We ran DFT (r2SCAN) on Fe1 Mn4 Pt5 (Pmmm) and found that its theoretical band-gap energy is 0.00 eV.